{"compound": "VSbCl", "space_group": "P3m1", "system": "on the lattice of TaSbCl", "method": "PBE+D3(BJ)", "mean Fermi velocity [10⁵ m/s]": 1.942, "largest spin moment on one atom [μB]": 0.947}
{"compound": "HfN", "space_group": "P63/mmc", "system": "+3.6% uniaxial strain along [0001], other dimensions held", "method": "PW91", "remark": "doubtful", "mean Fermi velocity [10⁵ m/s]": 5.021}